Calculated properties

formula & symmetry & system & method & result \\
\hline
La$_{2}$CuO$_{4}$ & Cmce, no. 64 & uniaxial [010] strain of +3%, laterally clamped & DFT-PBEsol & density of states within about 0.4 eV of the Fermi energy 0.143 states/eV per atom; E$_{strain}$ 8.353 meV atom⁻¹; stress along the uniaxial loading direction (positive for tension) 6.867 GPa \\
In$_{2}$AlTeSe$_{2}$ & Cm, no. 8 & under biaxial strain of -3% in the (001) plane, other dimensions fixed & PET-OMAD-S+D3(BJ) (machine-learned potential) & E$_{strain}$ 16.03 meV atom⁻¹; mean in-plane normal stress in the tension-positive convention -3.288 GPa \\
UCo2P2 & P4/nmm & - & HISS & net magnetic moment μ 0.57 μ_B/atom \\
VGe$_{2}$ & P6$_{2}$22, no. 180 & under biaxial strain of +2% in the (0001) plane, other dimensions fixed & DFT-PBEsol & E$_{strain}$ 11.63 meV atom⁻¹; mean in-plane normal stress in the tension-positive convention 6.264 GPa \\
CaBePH & P3m1, no. 156 & - & TASK & electron effective mass 0.51 m₀ \\
MgZnPI & Pmm2, no. 25 & - & MACE-MPA-0 (machine-learned potential) & compression modulus 32 GPa \\
Sc$_{4}$C$_{3}$ & I$\bar{4}$3d, no. 220 & under biaxial strain of -2.4% in the (110) plane, other dimensions fixed & DFT-HSE06 & calculated smallest direct gap 0.842 eV; E$_{strain}$ 15.47 meV atom⁻¹; mean in-plane normal stress in the tension-positive convention -8.093 GPa \\
Zr$_{2}$GeC MAX phase & - & (0001) plane strained biaxially by +1.5% & MS2 & density of states within about 0.2 eV of the Fermi energy 0.376 states/eV per atom \\